Computed values

Si(111) with one F on each top Si atom, etch step (*Si)3SiF + H(g) → (*Si)2SiHF + *Si• (H• breaking the Si-Si back bond), 1.15 nm² cell | r2SCAN+rVV10 (remark: this method missed its lab check on barriers; semilocal DFT tends to lower or remove radicals' barriers; the saddle may be that of another motion) | E(TS) − E(adsorbed state): 0.01 eV | apparent activation barrier relative to the separated reactants: -0.04 eV | overall activation energy, taken as the largest climb from any state to a later one: 0.01 eV
amorphous Ta2O5 film surface with an areal OH density of 4.7/nm², reaction O-H* + Ru(dmbd)(CO)3 → O-Ru(CO)3(dmbd·H)* (Ru(dmbd)(CO)3 = tricarbonyl(2,3-dimethylbutadiene)ruthenium), 1.27 nm² cell | optB88-vdW//r2SCAN+rVV10 (remark: r2SCAN+rVV10 missed its lab check on barriers; a lower path may exist; one patch of a glass that a learned potential made; the slab has a lower form) | surface reaction barrier starting from the adsorbed state: 0.96 eV | ΔETS (vs. separated reactants): -0.35 eV
pristine β-Si3N4(0001), etch step *NH2 + *NH → *N + NH3(g) (NH3 forming from NH2 and a neighbouring NH; once the site has reacted with 3 HF), 1.50 nm² cell | ωB97M-V//r2SCAN+rVV10 (remark: not checked against measurements; the initial surface may have a lower form; the surface is metastable, as it has a lower form) | activation energy: 1.19 eV | energy barrier of the back reaction from the adsorbed products: 1.40 eV | overall energy barrier, desorption included (largest energy rise from any state to any later state): 2.49 eV
fluorinated β-Ga2O3(010), with 11.6 F per nm², ligand transfer F* + SiCl4 → Cl* + SiFCl3, which hands Cl to a top Ga atom (originally bonded to 3 F and 2 O; already with 2 Cl in place of as many F), 1.37 nm² cell | RPBE//r2SCAN+rVV10 (remark: r2SCAN+rVV10 missed its lab check on barriers; the surface is metastable, as it has a lower form) | E(TS) − E(adsorbed state): 2.20 eV | apparent activation barrier relative to the separated reactants: 2.86 eV | overall energy barrier, desorption included (largest energy rise from any state to any later state): 2.86 eV
single-silanol-terminated (101) surface of α-cristobalite SiO2 with a hydroxyl density of 4.9 nm⁻², etch step (*O)2SiF2 + FNO(g) → (*O)SiF3 + *ONO (FNO breaking the Si-O back bond; once the site has reacted with 1 HF), 1.63 nm² cell | HSE06-D3(BJ)//r2SCAN+rVV10 with a ωB97M-V cluster correction (remark: r2SCAN+rVV10 missed its lab check on barriers; a lower path may exist) | E_act (adsorbed reactants → TS): 0.62 eV | transition state energy ETS referenced to the free reactants: 0.21 eV | back-reaction barrier: 0.26 eV
H-terminated Ge(110) (one H per surface Ge atom), etch step (*Ge)(*GeH)2GeH + H2O(g) + NH3(g) → (*Ge)(*GeH)2Ge(OH) + H2(g) + NH3(g) (H2O replacing H, with NH3 as the proton's relay), 1.36 nm² cell | rev-vdW-DF2//r2SCAN+rVV10 (remark: r2SCAN+rVV10 missed its lab check on barriers) | E_act (adsorbed reactants → TS): 1.40 eV | transition state energy ETS referenced to the free reactants: 0.83 eV | energy barrier for the back reaction from the adsorbed product complex: 1.24 eV
amorphous HfO2 (6.7 OH nm⁻²) with co-adsorbed MoOCl3 and Cl from MoOCl4 dissociation, reaction MoOCl3* + H2 → MoHCl3(OH)* (with further changes of bonds), 1.19 nm² cell | HSE06-D3(BJ)//r2SCAN+rVV10 (remark: not checked against measurements; one patch of a glass that a learned potential made; other bonds change too; the precursor's own reaction is doubtful; the reference surface relaxed to a lower form) | surface reaction barrier starting from the adsorbed state: 1.93 eV | ΔETS (vs. separated reactants): 1.89 eV | reaction energy to the adsorbed products relative to the separated reactants (annealed surface): -0.15 eV
bare (110) face of molybdenum, reaction Ru(dmbd)(CO)3 → Ru(CO)3* + dmbd* (Ru(dmbd)(CO)3 = tricarbonyl(2,3-dimethylbutadiene)ruthenium), 1.12 nm² cell | RPBE//r2SCAN+rVV10 (remark: r2SCAN+rVV10 missed its lab check on barriers; from a constrained structure, not a true saddle) | surface reaction barrier starting from the adsorbed state: 1.13 eV | ΔETS (vs. separated reactants): -1.24 eV